Computed values

Compound; Space group; Case; Theory; DOS near EF (about ±0.4 eV) [states/eV per atom]
Ca3Pd4Bi2; C2/m; neutral Pd vacancy (9-fold site), 36-atom cell; r²SCAN+SOC; 0.325
HfTiNi2Cu2In2; P-4m2; -; LDA; 0.489
Zr4CoPd; P4/mcc; neutral Co-on-Pd antisite (Co_Pd), 24-site supercell; PBEsol; 1.203
BaAuZn2Ga; I4mm; -; PBEsol; 0.492